Simulation summary

formula, space group, system, functional, phononic part of the thermal conductivity for heat flow along the crystallographic a axis [W/(m K)], b-axis lattice thermal conductivity [W/(m K)], LTC along the c-axis [W/(m K)]
PdAuTeO6, C2/c, at T = 600 K, DFT (r2SCAN), 6.1, 6.5, 2.7
K2MnU3O11, R-3c, at T = 300 K, r²SCAN+U, 2.2, 2.2, 2.0